First-principles data

At the HSEsol level, a (100)-oriented Cd4HgS4Te surface [Imm2] (8.5 Å thick film) (remark: doubtful: it includes the strain energy of another functional's geometry) shows a surface energy γ of 0.34 J/m^2.

At the r2SCAN level, a (010)-oriented Ba4SiCl4 surface [C2/m] (9.3 Å thick film) shows a surface energy γ of 0.42 J/m^2.

At the PBEsol level, a (100)-oriented Zr2Rh2In surface [P4/mbm] (7.5 Å thick film) shows a surface energy γ of 1.92 J/m^2.

According to LDA, a (111)-oriented Cu2P surface [Fm-3m] (12.5 Å thick film) (remark: doubtful: it includes the strain energy of another functional's geometry) has a surface energy γ of 0.91 J/m^2.

According to LDA, a (110)-oriented Ti2TaNb8 surface [C2/m] (8.6 Å thick film) (remark: doubtful: it includes the strain energy of another functional's geometry) has a surface energy γ of 2.73 J/m^2.

At the BEEF-vdW level, a (100)-oriented Fe2CoPt surface [I-4m2] (5.4 Å thick film) (remark: doubtful: it includes the strain energy of another functional's geometry) shows a surface energy γ of 2.18 J/m^2.

According to LDA, a (10-10)-oriented V2Mo3Cr4 surface [P-3m1] (7.3 Å thick film) (remark: doubtful: it includes the strain energy of another functional's geometry) has a surface energy γ of 3.68 J/m^2.

At the r2SCAN+D3(BJ)-ATM level, a (11-20)-oriented Ge3C surface [R-3m] (9.1 Å thick film) shows a surface energy γ of 0.83 J/m^2.

According to r2SCAN+SOC, a (100)-oriented LaPtGa2Al surface [Imm2] (17.0 Å thick film) (remark: doubtful: it includes the strain energy of another functional's geometry) has a surface energy γ of 1.35 J/m^2.

According to r2SCAN, a (100)-oriented Nb2RhCo2 surface [P4/mbm] (13.5 Å thick film) has a surface energy γ of 2.87 J/m^2.

At the PBEsol level, a (010)-oriented La6Te3SeS2 surface [C2/m] (12.9 Å thick film) shows a surface energy γ of 0.98 J/m^2.

At the BEEF-vdW level, a (110)-oriented Cu2CdSiS2Se2 surface [Fmm2] (5.5 Å thick film) (remark: doubtful: it includes the strain energy of another functional's geometry) shows a surface energy γ of 0.37 J/m^2.

According to PBEsol, a (010)-oriented B4PAs2Sb surface [Cm] (3.4 Å thick film) has a surface energy γ of 1.17 J/m^2.

According to HSE06, the (11-20) surface of Zr4CSb2As [P-3m1] (9.0 Å film) (remark: doubtful: it includes the strain energy of another functional's geometry) has a surface energy γ of 1.41 J/m^2.

At the PET-OMat-S (machine-learned potential) level, a (100)-oriented La3Ni surface [Pnma] (7.0 Å thick film) shows a surface energy γ of 0.79 J/m^2.

According to HSE06, the (010) surface of TlNi3O6 [C2/m] (12.7 Å film) (remark: doubtful: it includes the strain energy of another functional's geometry) has a surface energy γ of 0.24 J/m^2.